Calculated properties

Formula  Symmetry  Method  Result
Co6ZnAl5  Cmmm  r2SCAN meta-GGA  avg. Bader vol. (Co) 16.7 Å3; avg. Bader vol. (Zn) 10.8 Å3; avg. Bader vol. (Al) 4.9 Å3
Na2BaPtH8  P-3m1  r2SCAN meta-GGA  principal EFG component V_zz at the Na site -0.67 ×10²¹ V/m²; η_Q(Na) 0.00; absolute value of the nuclear quadrupole coupling constant of sodium 1.67 MHz; highest ν_NQR(Na) 0.837 MHz; principal EFG component V_zz at the Ba site 7.84 ×10²¹ V/m²; η_Q(Ba) 0.00
Al2W3GeSi3  C2  r2SCAN meta-GGA  spectral reflectance R(λ) at 450 nm 46 %; spectral reflectance R(λ) at 550 nm 49 %; spectral reflectance R(λ) at 633 nm 47 %; spectral reflectance R(λ) at 650 nm 47 %
ThLiKSe3  Cmcm  r²SCAN+rVV10 shifted to the HSE06 gap  n_a(589 nm) 2.56; refractive index for 589 nm light polarised parallel to the b-axis 2.33; refractive index for 589 nm light polarised parallel to the c-axis 2.48